Formula & Space group & Functional & Result \\
\hline
Ba4Sb2O9 & P6_3/m & DFT-r2SCAN & second-order elastic constant C11 135 GPa; second-order elastic constant C12 61.1 GPa; second-order elastic constant C13 58.9 GPa; second-order elastic constant C33 100 GPa; second-order elastic constant C44 37.0 GPa \\
Cu4MnS5 & I-4 & DFT-r2SCAN & second-order elastic constant C16 7.7 GPa \\